Simulation summary

Within HSE06 on r²SCAN geometries, N-site Se at a c-type TSD in AlN in P6_3mc, hexagonal ([0001] Burgers vector, [0001] line, energetically preferred core among those found, defect–defect distance along the line 10.0 Å) (remark: the same calculation in r2SCAN missed its lab check in Si) is found to have a binding energy to the dislocation (positive if they attract, charge +1) of 4.17 eV and a binding energy to the dislocation (positive if they attract, charge 0) of 5.49 eV.